- InGaZnO<sub>4</sub> (amorphous), reaction Ga-O + HBr → Ga-Br + H-O of one molecule with one Ga-O bond, at a representative 1.84 Å Ga–O bond, with the attacked Ga coordinated by 4 O, and the leaving O by 2 Ga and 1 Zn at 118° and 122° to that bond: rev-vdW-DF2 on r²SCAN+rVV10 geometries (remark: the same calculation in r2SCAN+rVV10 missed its lab check on reaction energies; a learned potential made the glass; other bonds change too; the search is unsure in glasses with a metal; the molecule falls apart with no barrier; the attacked bond doesn't fully break; includes a lasting rearrangement of the glass) ΔE<sub>rxn</sub> (vs. free molecule + empty glass, negative = favourable) 2.21 eV
- amorphous Ga-Zn mixed oxide with a molar Ga-to-Zn ratio of 1:2, O atom (of a hydroxyl; neighbours Ga at 2.04 Å (which has 5 O), Zn at 2.08 Å (4 O); H at 0.979 Å; 0.98 Å from the defect) at interstitial H (charge +1; as a hydroxyl; nearest metals Ga at 2.4 Å, Zn at 2.5 Å, Zn at 2.6 Å, Zn at 2.8 Å and Ga at 2.9 Å), broadening width 1 eV, energies corrected to reproduce the experimental peak in ZnO: r²SCAN with a full core hole (remark: not checked against measurements; a learned potential made the glass; includes a lasting rearrangement of the glass) O K-edge XANES peak height (absolute cross section, peak 1 of 2) 1.03 Mb, maximum cross-section σ<sub>max</sub> of O K-edge absorption peak 2 of 2 1.12 Mb